Computed values

Calculations on AsP3Se6 (space group Cm) with r2SCAN+D3(BJ) yield a conduction-band effective mass of 0.15 m_e.
With hybrid DFT (HSE06), we obtain for the point defect v_La⁰ in La2Ru3RhGe4 (space group P-4m2) (30-atom cell, from the pure elements) (remark: doubtful: it includes the strain energy of another functional's geometry) an energy of formation of 5.17 eV.
With hybrid DFT (HSE06), we obtain for a (010)-oriented imiterite Ag2HgS2 surface (11.8 Å film) a calculated energy band gap of 1.67 eV.
Calculations on LiBi3O4At2 (space group Amm2) with hybrid DFT (HSE06) yield a calculated direct band gap of 2.394 eV and a hole conductivity effective mass (directional harmonic mean) of 0.536 m_e.
Calculations on GaAl5P4As2 (space group P3m1) with hybrid DFT (HSE06) yield a calculated widest gap in the density of states around E_F of 1.817 eV and a calculated gap between the highest occupied and lowest unoccupied levels of 1.817 eV.
With EAM (force field), we obtain for MoCo2Al (space group P4/mmm) (remark: doubtful: it relaxed to a cell whose proportions differ from the given one's by over 8%; without LO-TO splitting) a maximum zone-center phonon frequency (no LO-TO splitting) of 282 1/cm.
With PET-OMat-S (machine-learned potential), we obtain for Cu2SiS3 (space group Imm2) a G_VRH of 34.68 GPa, a VRH Young's modulus of 90.75 GPa, a Poisson's ratio from the Hill-averaged bulk and shear moduli of 0.308, an isotropic aggregate V_P of 5.663 km s⁻¹, a transverse wave speed c_T in a polycrystalline solid of 2.981 km s⁻¹ and a Debye temperature (elastic) of 379.9 K.
Calculations on an atomically thin sheet of Mo2S2SeTe (space group Pm) (4 layers) with r2SCAN+D3(BJ) (remark: doubtful) yield a work function of 3.81 eV.
With DFT-PBEsol, we obtain for scheelite-type CaMoO4 (space group I41/a) a formation energy per atom of -2.59 eV per atom. Experimentally, it has a formation enthalpy of -1541.4 kJ/mol (single crystal, 298 K).
With DFT-PBEsol, we obtain for FeCo2 (space group P-3m1) an average volume per atom of 10.8 Å3/atom.
Calculations on a (001)-oriented PuSi surface (space group Pnma) (11.2 Å film) with DFT-PBEsol yield a calculated energy band gap of 0.00 eV.
With HSE06+D3(BJ), we obtain for the point defect v_Te⁰ (site 1 of 5) in Sb6STe8 (space group Cm) (30-atom cell, from the pure elements) (remark: doubtful: it includes the strain energy of another functional's geometry) an energy of formation of 1.89 eV.
With hybrid DFT (HSE06), we obtain for the point defect Se_Sb in InAl3P2Sb2 (space group Cmm2) (1 in 8) (remark: doubtful: it includes the strain energy of another functional's geometry) a substitution energy of -0.25 eV.
Calculations on Y2S2Se (space group Immm) with hybrid DFT (HSE06) yield a conduction-band effective mass of 0.44 m_e.
Calculations on Ca2MgAg3Al4 (space group C222) with SG4 yield a density of states within about 0.4 eV of the Fermi energy of 0.498 states/eV per atom.
Calculations on a (110)-oriented Cs2TlMnCl6 surface (space group Fm-3m) (14.9 Å film) with SevenNet-l3i5 (machine-learned potential) yield a surface formation energy of 0.08 J m-2.